DFT results

Crystal  Space group  Method  Heat of formation [eV per atom]
Cu2MnO4  Fdd2  r2SCAN+U  -1.04
Cu4BrCl5  Pmmn  r2SCAN+U  -0.67
CaAl3(BO3)4  R32  DFT (r2SCAN)  -2.89
TlSn2VF8  P-1  r2SCAN+U  -2.58
Cs2PoOF4  Cmcm  DFT (r2SCAN)  -2.45
Ni6Pt2Ge  C2/m  DFT (r2SCAN)  -0.09
Ag4InGa2  P1  DFT (r2SCAN)  0.03
Sr3CaSb2O9  P21/c  DFT (r2SCAN)  -2.58
PdPtCuSn  I-4m2  DFT (r2SCAN)  -0.38
Sc4CoCu3  P4/mmm  DFT (r2SCAN)  -0.28
C6H18AsO6P3S6  P-1  r2SCAN+rVV10  -0.52
Tl2NpSnS4  P2/m  r2SCAN+rVV10  -0.99
U2Co3IrP4  P-4m2  DFT (r2SCAN)  -0.90
USe2Br2  P-1  r2SCAN+rVV10  -1.31
Ba4PtSBr2  P2/m  r2SCAN+rVV10  -1.80
NaLi2Bi3S6  C2/m  DFT (r2SCAN)  -0.85
YTa3O9  P1  DFT (r2SCAN)  -3.27
CaLaAgSn  F-43m  DFT (r2SCAN)  -0.63
PdSeO3  Pnma  DFT (r2SCAN)  -0.66
K5Ti2S6  C2/c  r2SCAN+rVV10  -1.58
Ag5Si2S7  Cc  DFT (r2SCAN)  -0.40
RbNa2SbCl6  R3  r2SCAN+rVV10  -1.74
FePdOTe  P4/nmm  DFT (r2SCAN)  -0.72
GaTi5Se8  P1  DFT (r2SCAN)  -1.22
Hf4Ir7Si6  Im-3m  DFT (r2SCAN)  -1.04
KEu(SO4)F  P-1  DFT (r2SCAN)  -2.51
Y8SiSe3S4  R-3m  DFT (r2SCAN)  -2.04
Cu2FeF9  P-3m1  r2SCAN+U  -1.97
TiP4O12  Pbcn  DFT (r2SCAN)  -2.44
HfZr3Pb2C2  P3m1  DFT (r2SCAN)  -0.78
Sr2GeP2  P21/c  r2SCAN+rVV10  -1.03
Cs2KI3  P-3m1  r2SCAN+rVV10  -1.73